DFT results

Zn4IrCu in I4/mmm was studied in GGA-PBEsol (remark: without LO-TO splitting), where its highest Γ-point phonon frequency equals 284 cm-1.
Within PET-MAD-S 1.6 (machine-learned potential), hexagonal LiBa2AgAs2 in P-6m2 is found to have a lowest zone-center optical phonon frequency (negative if imaginary) of 66.87 cm-1.